cubic La-Zn compound La7Zn (Fm-3m, cubic)
functional: r²SCAN
formation energy: -0.02 eV/atom

monoclinic Ir4Sb3AsTe4 (Cm, monoclinic)
functional: MACE-MPA-0 (machine-learned potential)
formation energy: -0.42 eV/atom

cubic Sr-La-Cu-Ga compound SrLaCuGa (F-43m, cubic)
functional: MS-B86bl
formation energy: -0.21 eV/atom

tetragonal Rb-Sr-Mg-Bi compound Rb2SrMgBi2 (P-4m2, tetragonal)
functional: HSE06
formation energy: -0.66 eV/atom

tetragonal LaTa2Ge2 (lanthanum tantalum germanide) (I4/mmm, tetragonal)
functional: r²SCAN
formation energy: -0.59 eV/atom

cubic Hf-Ir-Al compound HfIrAl (F-43m, cubic)
functional: RPA@r²SCAN
formation energy: -0.67 eV/atom

rhombohedral Sr-Mg-In-Zn compound SrMgInZn (R3m, rhombohedral)
functional: r²SCAN
formation energy: -0.27 eV/atom

orthorhombic Hf-Zn-Ga compound Hf2Zn3Ga (Pmm2, orthorhombic)
functional: HSE06
remark: doubtful: it includes the strain energy of another functional's geometry
formation energy: -0.33 eV/atom

tetragonal Os-In compound OsIn3 (P42/mnm, tetragonal)
functional: HSE06
formation energy: -0.09 eV/atom

trigonal ordered Na0.5Li0.5VS2 (P-3m1, trigonal)
functional: PET-OMAD-S (machine-learned potential)
formation energy: -1.21 eV/atom

Sr2SbAs5 (Cm)
functional: HSE06
remark: doubtful: it includes the strain energy of another functional's geometry
formation energy: -0.63 eV/atom

cubic perovskite yttrium orthoaluminate
functional: SevenNet-l3i5 (machine-learned potential)
formation energy: -3.19 eV/atom
observed: YAlO3 (perovskite, Pnma): formation enthalpy = -1813.4 kJ/mol (298 K)

orthorhombic Ag2TiS3 (silver titanium sulfide) (Cmc21, orthorhombic)
functional: AM05
remark: doubtful: it includes the strain energy of another functional's geometry
formation energy: -0.58 eV/atom

Mg2NbN3 (C2/c)
functional: LDA
formation energy: -1.52 eV/atom

tetragonal Fe4ZrSi3 (iron zirconium silicide) (P4/mmm, tetragonal)
functional: PBEsol
formation energy: -0.60 eV/atom

orthorhombic SrCaZnTe3 (strontium calcium zinc telluride) (Cmcm, orthorhombic)
functional: r²SCAN+D3(BJ)
formation energy: -1.45 eV/atom

triclinic ordered CdAlSi0.5Ge0.5N3 (P1, triclinic)
functional: r²SCAN
formation energy: -0.82 eV/atom

rhombohedral V2MoP3 (vanadium molybdenum phosphide) (R32, rhombohedral)
functional: LAK
remark: doubtful: it includes the strain energy of another functional's geometry
formation energy: -0.72 eV/atom

TaW5 (P-3m1)
functional: LAK
formation energy: -0.06 eV/atom

tetragonal CdSr2Se2F2 (P-4m2, tetragonal)
functional: PBEsol
formation energy: -2.44 eV/atom

orthorhombic Ti-Nb-Ru-Al compound TiNbRu4Al2 (Pmm2, orthorhombic)
functional: GAM
formation energy: -0.37 eV/atom

rhombohedral silver indium telluride (R3m, rhombohedral)
functional: PET-MAD-S 1.6 (machine-learned potential)
formation energy: -0.32 eV/atom
observed: AgInTe2 (I-42d): formation enthalpy = -123 kJ/mol

tetragonal Fe-Cu-Al compound FeCu2Al4 (I4/mmm, tetragonal)
functional: LDA
remark: doubtful: it includes the strain energy of another functional's geometry
formation energy: -0.27 eV/atom

tetragonal CuHfGeSi (P4/nmm, tetragonal)
functional: MS-B86bl
formation energy: -0.45 eV/atom